Calculated properties

[rev-vdW-DF2] W2O5 (Cmmm), +1% biaxial strain in the (001) plane: maximum distance from O to its first-shell neighbors = 2.192 Å, ε_zz (z normal to the (001) plane) = -0.065 %